crystal & symmetry & system & functional & remark & result \\
\hline
(001)-oriented Ag2MgGeO4 surface & I-4 & terminated by half a plane of AgMg over 2 O, from the bulk band edges & HSE06 hybrid DFT & - & electron affinity 5.1 eV \\
cubic magnesium stannide & - & native Sn interstitial & HSE06 hybrid DFT & further charges may be stable & (2+/1+) CTL above the VBM 0.17 eV; (2+/1+) CTL below the CBM 0.03 eV; (1+/0) CTL above the VBM 0.20 eV; (1+/0) CTL below the CBM 0.00 eV \\
Bi2GeS4 & R-3m & - & r2SCAN+rVV10 & - & hull distance 68 meV per atom; E_coh 3.41 eV/atom; volumetric mass density 6.05 g/cm³; SOC-corrected formation energy -0.254 eV/atom \\
NaCl-type potassium hydride & - & K-site Sr, in equilibrium with the host's decomposition products & r2SCAN with HSE06 band edges & - & formation energy for E_F in the middle of the band gap -0.46 eV \\
Ge2TeSe & R3m & Te on Se's site, in the growth that favours it most & r2SCAN+rVV10 with HSE06 band edges & further charges may be stable & formation energy for E_F in the middle of the band gap -0.09 eV \\
YMnGe & Pnma & (001) surface, ending in half a plane of Mn over half a plane of Mn and Ge & r2SCAN meta-GGA & - & mean in-plane tensile surface stress 0.3 N/m \\
(012)-oriented GdYO3 surface & Pnma & terminated by YO over O & r2SCAN meta-GGA & - & position of filled surface states above the valence band edge 0.78 eV; unoccupied surface-state depth (E_c − E_ss) 1.70 eV; mean in-plane tensile surface stress 0.1 N/m \\
NaV3(PO4)3 & Ima2 & - & r2SCAN meta-GGA & - & calculated E_gap 0.1 eV \\
(10-116)-oriented Zn4Se3S surface & R3m & terminated by Zn4Se3S over Zn4Se3S, from the bulk band edges & HSE06 hybrid DFT & - & VBM depth below vacuum 6.3 eV \\
(20-1)-oriented Ag2Al2TeSe3 surface & C2 & terminated by Ag over Se, from the bulk band edges & r2SCAN+rVV10 & - & electron affinity 4.0 eV \\
Ca3YTi4O12 & Pm & - & r2SCAN meta-GGA & - & magnetic polarization J 0.050 T; spin polarisation P(E_F) 55 % \\
(100)-oriented C21H13CdNO4 surface & P-1 & terminated by H (out of C2H) over 2 C (out of C2H) and C2OH, from the bulk band edges & HSE06 hybrid DFT & - & electron affinity 3.0 eV \\